{"compound": "bare rutile TiO2(110)", "system": "ligand transfer O* + Htfac → O-H* + tfac* (tfac = trifluoroacetylacetonate), which hands tfac to a top Ti atom (originally bonded to 5 O), 1.15 nm² cell", "method": "HSE06-D3(BJ)//r²SCAN+rVV10", "remark": "not checked against measurements; sensitive to the slab's thickness", "adsorption energy before reaction (negative if bound) [eV]": -1.44, "reaction energy (from the separated reactants to the product) [eV]": -2.20}
{"compound": "(101) face of α-cristobalite (SiO2) bearing 4.9 single silanols (≡Si–OH) per square nanometre", "system": "reaction O-SiH2(SiH3)* + NH3 → O-SiH2(NH2)* + SiH4 (co-reactant's ligand exchange; following O-H* + Si3H8 → O-SiH2(SiH3)* + SiH4; the grafted Si is bonded to one O of the surface), 1.63 nm² surface cell", "method": "r²SCAN+rVV10", "remark": "not checked against measurements", "adsorption energy before reaction (negative if bound) [eV]": -0.79, "reaction energy (from the separated reactants to the separated products) [eV]": -0.61, "reaction energy (from the separated reactants to the separated products, at the best site found) [eV]": -1.01, "reaction energy (from the separated reactants to the adsorbed products, before desorption) [eV]": -0.86, "desorption energy of the gaseous product [eV]": 0.25}
{"compound": "bare α-Al2O3(0001)", "system": "reaction Ta(NMe2)5 → Ta(NMe2)4* + NMe2* (dissociative adsorption), 1.37 nm² surface cell", "method": "rev-vdW-DF2//r²SCAN+rVV10", "remark": "not checked against measurements", "adsorption energy before reaction (negative if bound) [eV]": -2.43, "reaction energy (from the separated reactants to the product) [eV]": -3.71, "reaction energy (from the separated reactants to the product, at the best site found) [eV]": -3.92}
{"compound": "β-Si3N4(0001) with a mixed termination of 6.0 NH2 nm⁻² and 6.0 NH nm⁻²", "system": "etch step (*N)2ZrF2 + HF(g) → (*N)ZrF3 + *NH (HF breaking the Zr-N back bond; once the site has reacted with 1 HF; Zr in place of the reacting Si atom; the site also has a dative bond to *NH; the site also has a dative bond to *NH2), 1.50 nm² supercell", "method": "r²SCAN+rVV10", "remark": "not checked against measurements", "adsorption energy before reaction (negative if bound) [eV]": -0.86, "reaction energy (from the separated reactants to the product) [eV]": -1.41}
{"compound": "Ge(100)-(2×1), with one H on each dimer atom", "system": "etch step (*Ge)2(*GeH)GeF + HCl(g) → (*Ge)2GeClF + *GeH2 (HCl breaking the Ge-Ge dimer bond), 1.28 nm² cell", "method": "HSE06-D3(BJ)//r²SCAN+rVV10 with a ωB97M-V cluster correction", "remark": "not checked against measurements", "adsorption energy before reaction (negative if bound) [eV]": -0.41}
{"compound": "Ge(001)-(2×1):Cl", "system": "reaction PH3(g) + Cl* → PH2* + HCl(g) (exchange with a surface group; the two bonds swap partners) at a surface Sn atom next to Ge, surface cell area 2.56 nm²", "method": "HSE06-D3(BJ)//r²SCAN+rVV10", "remark": "not checked against measurements", "adsorption energy before reaction (negative if bound) [eV]": -0.32, "reaction energy (from the separated reactants to the separated products) [eV]": 0.07, "reaction energy (from the separated reactants to the adsorbed products, before desorption) [eV]": -0.02, "desorption energy of the gaseous product [eV]": 0.10}
{"compound": "bare GaAs(110) surface", "system": "reaction NH3 → NH2* + H* (dissociative adsorption), surface cell area 1.35 nm²", "method": "HSE06-D3(BJ)//r²SCAN+rVV10", "remark": "not checked against measurements", "adsorption energy before reaction (negative if bound) [eV]": -1.35, "reaction energy (from the separated reactants to the product) [eV]": 0.27, "reaction energy (from the separated reactants to the product, at the best site found) [eV]": -0.19}
{"compound": "alpha-AlF3 (01-12), 6-fold coordinated site", "system": "ligand transfer F* + SnCl4 → Cl* + SnFCl3, which hands Cl to a top Al atom (originally bonded to 6 F), surface unit cell of 1.92 nm²", "method": "ωB97M-V//r²SCAN+rVV10", "remark": "not checked against measurements", "adsorption energy before reaction (negative if bound) [eV]": -1.37, "reaction energy (from the separated reactants to the separated products) [eV]": 0.67, "reaction energy (from the separated reactants to the adsorbed products, before desorption) [eV]": -1.32, "desorption energy of the gaseous product [eV]": 1.99}
{"compound": "Si(100)-(2×1):H with one H per dimer atom", "system": "etch step (*O)(*Si)(*SiH)SiH + HCl(g) → (*O)(*SiH)SiHCl + *SiH (HCl breaking the Si-Si back bond; O inserted in one of its back bonds), 1.18 nm² supercell", "method": "rev-vdW-DF2//r²SCAN+rVV10", "remark": "not checked against measurements", "adsorption energy before reaction (negative if bound) [eV]": -0.32}
{"compound": "uncovered monoclinic HfO2(-111)", "system": "reaction MoF6 → MoF5* + F* (dissociative adsorption), surface cell area 1.31 nm²", "method": "HSE06-D3(BJ)//r²SCAN+rVV10", "remark": "not checked against measurements", "adsorption energy before reaction (negative if bound) [eV]": -2.64}
{"compound": "clean (2×2)-reconstructed InN(000-1) with indium adatoms", "system": "reaction C3H8(g) → CH(CH3)2* + H* (dissociative adsorption; CH(CH3)2 goes to the In adatom and H to the N rest atom) at an adatom and the nearest rest atom (bare In and bare N), surface cell area 1.30 nm²", "method": "RPBE//r²SCAN+rVV10", "remark": "not checked against measurements", "adsorption energy before reaction (negative if bound) [eV]": 0.24, "reaction energy (from the separated reactants to the product) [eV]": -1.65}
{"compound": "fluorine-passivated β-Ga2O3(010) with 11.6 fluorine atoms per nm²", "system": "ligand transfer F* + B(NMe2)3 → NMe2* + BF(NMe2)2, which hands NMe2 to a top Ga atom (originally bonded to 3 F and 2 O), surface unit cell of 1.37 nm²", "method": "rev-vdW-DF2//r²SCAN+rVV10", "remark": "not checked against measurements; the surface is metastable, as it has a lower form", "adsorption energy before reaction (negative if bound) [eV]": -1.05, "reaction energy (from the separated reactants to the separated products) [eV]": -1.16, "reaction energy (from the separated reactants to the adsorbed products, before desorption) [eV]": -1.62, "desorption energy of the gaseous product [eV]": 0.46}